Task: estimate the DFT-PBEsol result for Al5 As7 Ga3 P1 (space group Pm) (with the lattice vectors of In₃Al₅PAs₇).
Answer: computed band gap 0.66 eV